- a rearranged form of hydroxylated tetragonal SrTiO3(001), SrO-ended, with OH that bridge two Sr and lattice OH, after adsorbing 5.0 HCl per nm², 1.21 nm² cell: r2SCAN+rVV10 (remark: a rebuilt layer, which a real surface needn't reach; from a provisional projection) mean ICOHP of the intact back bonds to Sr before the modification (lifted surface O bonded to 1 H of the added atoms) -1.12 eV, mean ICOHP of the intact back bonds to Sr after the modification (lifted surface O bonded to 1 H of the added atoms) -1.07 eV